Computed values

Task: estimate the revPBE result for AgCu2Au (P3m1) (+1.2% biaxial strain in the (10-10) plane) (remark: doubtful).
Answer: energy relative to the unstrained cell 1.646 meV/atom

Task: estimate the PET-MAD-S 1.6 (machine-learned potential) result for monoclinic C6 Hf1 Nb3 Ta2 (Cm) (-3% equibiaxial strain in (100)).
Answer: energy relative to the unstrained cell 27.20 meV/atom and mean in-plane stress, positive in tension -13.40 GPa

Task: estimate the GFN1-xTB (tight binding) result for tetragonal ordered Sn$_{0.2}$Si$_{0.8}$C (I-4m2) (under biaxial strain of +1.5% in the (001) plane, other dimensions fixed).
Answer: energy relative to the unstrained cell 7.392 meV/atom and mean in-plane stress, positive in tension 6.539 GPa

Task: estimate the SevenNet-l3i5+D3(BJ) (machine-learned potential) result for monoclinic Pb1 Se2 Te2 Zn3 (Cm) (-1.2% equibiaxial strain in (010)).
Answer: energy relative to the unstrained cell 1.357 meV/atom and mean in-plane stress, positive in tension -0.644 GPa

Task: estimate the rev-vdW-DF2 result for orthorhombic H2 O4 Te1 (P2$_1$2$_1$2$_1$) (-2.25% equibiaxial strain in (001)).
Answer: energy relative to the unstrained cell 2.209 meV/atom and mean in-plane stress, positive in tension -1.116 GPa

Task: estimate the PET-OMAD-S (machine-learned potential) result for PdNiGeSi (Pmn21) (+1.5% biaxial strain in the (001) plane).
Answer: energy relative to the unstrained cell 3.982 meV/atom and mean in-plane stress, positive in tension 2.906 GPa

Q: What does vdW-DF give for Cu2InGaSe4 (I-4) (+3% uniaxial strain along [001])?
A: The energy relative to the unstrained cell is 2.471 meV/atom and the uniaxial stress, positive in tension is 1.011 GPa.

Task: estimate the CHGNet 0.3.0 (machine-learned potential) result for hexagonal O2 Si1 (P6$_2$22) (+3% [1-100] uniaxial strain).
Answer: energy relative to the unstrained cell 4.181 meV/atom and uniaxial stress, positive in tension 3.296 GPa

Q: What does DFT (PBEsol) give for In4Ga3PAs6 (R3m) (-0.5% uniaxial strain along [0001])?
A: The energy relative to the unstrained cell is 0.206 meV/atom and the uniaxial stress, positive in tension is -0.521 GPa.

Q: What does rigid-ion Morse (force field) give for SnSiO4 (Cmmm) (+0.8% uniaxial strain along [100])?
A: The energy relative to the unstrained cell is 0.618 meV/atom and the uniaxial stress, positive in tension is 2.445 GPa.

Task: estimate the MACE-MPA-0 (machine-learned potential) result for orthorhombic C3 N1 Ta4 (Fmm2) (shear strain of +3.38% between the [100] and [010] directions).
Answer: energy relative to the unstrained cell 1.660 meV/atom and shear stress 1.395 GPa

Task: estimate the EAM (force field) result for tetragonal Ag1 Cu1 Ti2 (P4mm) (-0.75% equibiaxial strain in (001)) (remark: doubtful: it relaxed to a cell whose proportions differ from the given one's by over 8%).
Answer: energy relative to the unstrained cell 0.149 meV/atom and mean in-plane stress, positive in tension -0.191 GPa

Task: estimate the BLYP result for orthorhombic ordered In$_{0.5}$Ga$_{0.5}$As$_{0.5}$Sb$_{0.5}$ (Pmm2) (-0.75% [010] uniaxial strain).
Answer: energy relative to the unstrained cell 0.384 meV/atom and uniaxial stress, positive in tension -0.514 GPa

Q: What does EAM (force field) give for tetragonal Co1 Ni3 (I4/mmm) (+3% [001] uniaxial strain)?
A: The energy relative to the unstrained cell is 4.027 meV/atom and the uniaxial stress, positive in tension is 3.995 GPa.

Task: estimate the DFT (PBEsol) result for tetragonal Hf1 O8 Ta1 Zr2 (P-4m2) (-1% equibiaxial strain in (100)).
Answer: energy relative to the unstrained cell 2.533 meV/atom and mean in-plane stress, positive in tension -3.384 GPa

Q: What does PET-OMat-S+D3(BJ) (machine-learned potential) give for hexagonal S2 W1 (P6$_3$/mmc) (+1% equibiaxial strain in (0001))?
A: The energy relative to the unstrained cell is 2.942 meV/atom and the mean in-plane stress, positive in tension is 2.634 GPa.

Task: estimate the DFT (PBE) result for monoclinic C1 Na2 O3 (C2/m) (+1.5% equibiaxial strain in (001)).
Answer: energy relative to the unstrained cell 1.549 meV/atom and mean in-plane stress, positive in tension 1.570 GPa

Q: What does DFT (PBEsol) give for La2WO6 (P212121) (+1% uniaxial strain along [010])?
A: The energy relative to the unstrained cell is 0.500 meV/atom and the uniaxial stress, positive in tension is 1.270 GPa.

Task: estimate the AM05 result for orthorhombic ordered Ge$_{0.125}$Si$_{0.875}$ (Pmm2) (shear strain of +4.5% between the [100] and [010] directions).
Answer: energy relative to the unstrained cell 6.017 meV/atom and shear stress 2.099 GPa

Task: estimate the PET-OMat-S (machine-learned potential) result for monoclinic Pb6 S5 Se1 (C2/m) (under biaxial strain of +3% in the (100) plane, other dimensions fixed).
Answer: energy relative to the unstrained cell 16.96 meV/atom and mean in-plane stress, positive in tension 3.089 GPa

Q: What does MACE-MPA-0+D3(BJ) (machine-learned potential) give for orthorhombic Ag1 Cl6 K4 Na1 (Cmmm) (shear strain of +1.12% between the [010] and [001] directions)?
A: The energy relative to the unstrained cell is 0.069 meV/atom and the shear stress is 0.071 GPa.

Task: estimate the MACE-MPA-0 (machine-learned potential) result for monoclinic Pb2 Se1 Sn1 Te2 (Cm) (under biaxial strain of -2.25% in the (100) plane, other dimensions fixed).
Answer: energy relative to the unstrained cell 8.765 meV/atom and mean in-plane stress, positive in tension -1.991 GPa

Task: estimate the GFN1-xTB (tight binding) result for rhombohedral Ga1 In6 P7 (R3m) (-0.8% equibiaxial strain in (0001)).
Answer: energy relative to the unstrained cell 1.285 meV/atom and mean in-plane stress, positive in tension -0.996 GPa

Task: estimate the DFT-LDA result for tetragonal As1 F5 (I4/m) (-0.8% equibiaxial strain in (001)).
Answer: energy relative to the unstrained cell 0.153 meV/atom and mean in-plane stress, positive in tension -0.282 GPa